{"formula": "Cu", "sg": "Fm-3m", "case": "(210) surface, unreconstructed, vicinal to (110)", "xc": "DFT-PBEsol", "remark": "not checked against measurements", "surface energy γ [J/m2]": 1.98, "experiment": "Cu (Fm-3m): mean surface energy = 1.73 J/m² (at high temperature, in vacuum or inert gas, zero creep)"}
{"formula": "amorphous Al₂O₃ surface with an OH density of 7.2 nm⁻²", "case": "inhibitor layer of HCOOH (bound by HCOOH + OH* → CHO2* + H2O), in-plane cell area 1.11 nm²", "xc": "rev-vdW-DF2//r²SCAN+rVV10", "remark": "r2SCAN+rVV10 missed its lab check on layers' densities and losses; one patch of a glass that a learned potential made; sensitive to the site; the slab has a lower form", "differential adsorption reaction energy per molecule, 0 → 0.9 molecules/nm² (negative = exothermic) [eV]": -0.60, "differential adsorption reaction energy per molecule, 0.9 → 1.8 molecules/nm² (negative = exothermic) [eV]": -0.69, "differential adsorption reaction energy per molecule, 1.8 → 2.7 molecules/nm² (negative = exothermic) [eV]": -0.04, "differential adsorption reaction energy per molecule, 2.7 → 3.6 molecules/nm² (negative = exothermic) [eV]": -0.33, "differential adsorption reaction energy per molecule, 3.6 → 4.5 molecules/nm² (negative = exothermic) [eV]": 0.05, "differential adsorption reaction energy per molecule, 4.5 → 5.4 molecules/nm² (negative = exothermic) [eV]": 0.53}
{"formula": "the gas-phase reaction InH2I → InH + HI", "xc": "PBE0-D3(BJ)", "remark": "not checked against measurements", "one-step activation enthalpy at 298 K [kJ/mol]": 156.0, "one-step entropy change on activation at 298 K and 1 bar [J/(mol K)]": 8}
{"formula": "hexagonal ScZn₂", "sg": "P6₃/mmc", "case": "at the r2SCAN equilibrium geometry", "xc": "LAK", "Fermi velocity averaged over the Fermi surface [×10⁵ m/s]": 3.24}